We ran HSE06@PBE on a sheet of ZrSSe (P3m1) (3 layers) (remark: doubtful: the k-mesh, or the interpolation on it, may be too coarse) and found that its EA is 4.78 eV.
When a sheet of BiSbTe3 (No. 160) (1 monolayer) is calculated with r2SCAN+D4 (remark: doubtful), the EA is 4.19 eV.
When the (110) surface of rutile GeO2 (P42/mnm) (9.5 Å film) is calculated with GGA-PBE, the EA is 6.43 eV.
When a sheet of Ga6SeS5 is calculated with HSE06@PBE (remark: doubtful), the EA is 3.34 eV.
When the (110) surface of Pb3S2Se (I4/mmm) (9.0 Å film) is calculated with GGA-PBEsol, the EA is 3.64 eV.
When the (010) surface plane of Al4PAsSb2 (No. 8) (slab thickness = 4.1 Å) is calculated with GGA-PBEsol, the EA is 3.77 eV.
When the (0001) surface plane of lonsdaleite Ge (d_slab = 6.7 Å, hydrogen termination) is calculated with HSE06 hybrid DFT, the EA is 3.85 eV.
When a sheet of TiS2 is calculated with GGA-PBE, the EA is 6.02 eV.
We ran HSE06 hybrid DFT on a sheet of BP (No. 194) (1 monolayer) and found that its EA is 4.04 eV.
When the (11-20) surface plane of MgZnO2 (No. 160) (slab thickness = 4.9 Å) is calculated with GGA-PBE, the EA is 3.54 eV.
We ran GGA-PBE on the (0001) surface plane of β-Ge3N4 (No. 176) (slab thickness = 4.6 Å) and found that its EA is 5.82 eV.
We ran GGA-PBE on the (11-20) surface plane of In2PSb (No. 160) (slab thickness = 8.8 Å) and found that its EA is 3.63 eV.
We ran HSE06@PBE on the (010) surface plane of Si2As2O (No. 36) (slab thickness = 12.6 Å) and found that its EA is 4.18 eV.
We ran GGA-PBE on the (0001) surface plane of Sn (No. 194) (d_slab = 7.7 Å, hydrogen termination) and found that its EA is 4.64 eV.
We ran PW91 on the (010) surface of Ga3AlAs4 (Cm) (10.2 Å film) and found that its EA is 4.23 eV.
When the (110) surface plane of beta-GaN (slab thickness = 4.9 Å) is calculated with GGA-PBEsol, the EA is 4.33 eV. When GaN (P63mc) is measured, the electron affinity is 4.1 eV.
We ran HSE06@PBE on a sheet of GaS (No. 187) (thickness of 4 layers) and found that its EA is 3.62 eV.
When a sheet of SnSb2Te4 (No. 166) (thickness of 2 layers) is calculated with r2SCAN+rVV10, the EA is 4.25 eV.
We ran HSE06@PBE on a sheet of rhombohedral MoS2 (1 monolayer) and found that its EA is 3.87 eV. When MoS2 (P63/mmc) is measured, the electron affinity is 4 eV.
When a sheet of SnO (No. 31) (thickness of 4 layers) is calculated with HSE06@PBE, the EA is 3.20 eV. In the lab, SnO (P4/nmm) shows an electron affinity of 3.8 eV (printed film about 4 nm thick, UPS).
When the (010) surface plane of InGaAlP3 (No. 44) (slab thickness = 8.0 Å) is calculated with r2SCAN meta-GGA, the EA is 4.08 eV.
We ran HSE06@PBE on the (110) surface of rock-salt BaSe (Fm-3m) (14.1 Å film) and found that its EA is 1.94 eV. Experiment gives BaSe (cubic, Fm-3m) an electron affinity of 0.95 eV (298 K).
We ran PBE+SOC on a sheet of VMo2ReS8 and found that its EA is 4.46 eV.
We ran r2SCAN meta-GGA on the (100) surface of FeAsS (P21/c) (15.6 Å film) (remark: doubtful) and found that its EA is 4.84 eV.
We ran GGA-PBE on the (11-20) surface plane of CdZn3O4 (No. 156) (slab thickness = 8.4 Å) and found that its EA is 4.87 eV.
We ran HSE06 hybrid DFT on the (10-10) surface plane of Hg2SSe (No. 186) (slab thickness = 3.8 Å) and found that its EA is 4.60 eV.
We ran DFT-LDA on the (110) surface plane of zinc blende CdSe (slab thickness = 6.6 Å) and found that its EA is 4.53 eV. Experimentally, CdSe (P63mc) has an electron affinity of 4.95 eV (approximate value).
When a sheet of WMoS3Se (No. 8) (thickness of 2 layers) is calculated with r2SCAN meta-GGA (remark: doubtful), the EA is 4.61 eV.
When a sheet of WSSe (No. 160) (thickness of 2 layers) is calculated with DFT-LDA (remark: doubtful), the EA is 3.62 eV.
We ran rev-vdW-DF2 on a sheet of PbSnS3 (remark: doubtful) and found that its EA is 6.62 eV.
When a (10-10) film of ZnS (about 10 Å thick, with Te for the outermost S) is calculated with HSE06@PBE, the EA is 3.32 eV.
We ran GGA-PBE on a (11-20) film of LaLuO3 (about 8 Å thick (on the ordered crystal's own axes)) and found that its EA is 1.38 eV.